compound, symmetry, system, theory, remark, result
WTiSiC3, P3m1, "substitutional N on the C site (next to 1 Ti and 3 W), 1 in 12", GGA-PBEsol, -, substitution energy -1.93 eV
ZrNb2Al, P4/mmm, "neutral missing Zr atom, 32-atom cell", r²SCAN, -, density of states within about 0.4 eV of the Fermi level 0.908 states/eV per atom
Sc2Mn3Fe, P63/mmc, -, r²SCAN, -, density of states within about 0.4 eV of the Fermi level 0.976 states/eV per atom; spin polarisation near the Fermi level -13.23 %; largest spin moment on one atom 2.332 μB
(11-20) Ta3WC3 surface, R3m, 7.7 Å film, HSE, doubtful: it includes the strain energy of another functional's geometry, surface energy 3.51 J/m²
Ba2Mg6Ge3, P31m, -, r²SCAN+rVV10, -, density of states within about 0.4 eV of the Fermi level 0.358 states/eV per atom
Cs2TeCl4I2, I4/mmm, -, GGA-PBEsol, -, volume 35.8 Å³ per atom
FeCo2B, -, "slab model of the (010) surface, about 10 Å thick, with Pd for the outermost Co", DFT-LDA, -, density of states within about 0.2 eV of the Fermi level 0.964 states/eV per atom; spin polarisation near the Fermi level -50.09 %; largest spin moment on one atom 2.207 μB
In3Sn3Se8, R-3m, "neutral missing In atom (6-fold site), 28-atom cell, from the pure elements", r²SCAN, -, formation energy 1.64 eV
(11-20) Nb3TiC2Ge2 surface, P3m1, 4.7 Å film, r²SCAN, -, mean distance to the nearest neighbour 2.222 Å; distance between the film's outermost nuclei 3.604 Å; shortest distance between two atoms 2.035 Å
BaAgAsTe3, P21/m, "(110) surface, 11.6 Å film", PET-OMAD-S (machine-learned potential), -, surface energy 0.33 J/m²
LaPdGaN, P4/nmm, -, TM, -, density of states within about 0.4 eV of the Fermi level 0.354 states/eV per atom
CsAgC2, P42/mmc, -, DD-r²SCANH, -, calculated widest gap near the Fermi level 4.892 eV; calculated gap between filled and empty levels 4.892 eV
Hf2SSe2Te, Pm, -, rev-vdW-DF2, -, volume 25.9 Å³ per atom
Gd2SCl4, C2/c, -, HISS, -, calculated band gap 4.99 eV
Ti2NbRh3, P4/mmm, -, r²SCAN+SOC, doubtful: it includes the strain energy of another functional's geometry, formation energy -0.70 eV per atom
PbZnTe2, P3m1, -, PET-OMAD-S+D3(BJ) (machine-learned potential), -, elastic constant C44 8.57 GPa; Poisson's ratio (Hill average) 0.327
Y6Co2Zn, Immm, -, r²SCAN-L, -, density of states within about 0.4 eV of the Fermi level 1.039 states/eV per atom
Fe4RuSi7, I4/mmm, middle pair, GGA-PBEsol, -, density of states within about 0.4 eV of the Fermi level 0.661 states/eV per atom; spin polarisation near the Fermi level -2.42 %; net spin moment of the cell 1.359 μB; largest spin moment on one atom 0.233 μB; interaction energy of the pair (negative for attraction) 1.206 eV
(1 1 0) Zr3AuC surface, Cmcm, 6.5 Å film, r²SCAN, -, density of states within about 0.2 eV of the Fermi level 0.640 states/eV per atom
Sr2Sc2Bi2S, I4/mmm, -, r²SCAN, -, lattice constant a 4.914 Å; lattice constant c 17.09 Å
delafossite CuGaO2, R-3m, "substitutional Mo on the Ga site, 14.3% Mo", GGA-PBEsol, doubtful: two programs disagree under PBEsol, largest spin moment on one atom 1.560 μB
Ca2AgAl7, C222, "substitutional Cd on the Al site (site 4 of 5), 1 in 21", PET-OMat-S (machine-learned potential), -, substitution energy 0.11 eV
Fe5CoNi4, -, "slab model of the (110) surface, about 8 Å thick ({310} on the underlying tetragonal axes), with Pd for the outermost Fe", v2-sregTM, -, density of states within about 0.2 eV of the Fermi level 0.837 states/eV per atom; spin polarisation near the Fermi level -59.67 %; largest spin moment on one atom 2.942 μB
ScZn2, P63/mmc, "substitutional Mg on the Zn site (6-fold site), 1 in 24", GGA-PBEsol, -, substitution energy 0.73 eV
Ge3C2, I-4m2, "neutral missing Ge atom (site 1 of 4), 50-atom cell, Ge-rich", r²SCAN+SOC, doubtful: it includes the strain energy of another functional's geometry, formation energy 4.57 eV
K3TaSe2Po2, Fmm2, "substitutional I on the Po site, 1 in 8", DSH, doubtful, calculated widest gap near the Fermi level 1.951 eV
TaMn, Pm-3m, "(110) surface, 6.4 Å film", DFT-LDA, -, calculated band gap 0.00 eV
Zr6IrCu5, Cmmm, -, PET-OMat-S (machine-learned potential), -, volume 17.5 Å³ per atom
Ba2OsHO6, Cm, "substitutional La on the Ba site, 1 in 10", r²SCAN+D3(BJ), not the ground state, net spin moment of the cell 6 μB; largest spin moment on one atom 0.647 μB
Sc4SbTeSe2, P2/m, -, HSE, -, density of states within about 0.4 eV of the Fermi level 0.405 states/eV per atom; shear modulus (Hill average) 45.93 GPa; Young's modulus (Hill average) 115.2 GPa; Poisson's ratio (Hill average) 0.254; longitudinal speed of sound in a polycrystal 5.078 km/s; transverse speed of sound in a polycrystal 2.914 km/s
ilmenite-type NaMnCl3, -, "neutral missing Mn atom, 30-atom cell, from the pure elements", r²SCAN+rVV10, -, formation energy 4.50 eV
CoCu2Al3, P3m1, "neutral C in an interstitial position, 54-atom cell", r²SCAN+rVV10, -, density of states within about 0.4 eV of the Fermi level 0.392 states/eV per atom; spin polarisation near the Fermi level -17.69 %; net spin moment of the cell 7.451 μB; largest spin moment on one atom 1.093 μB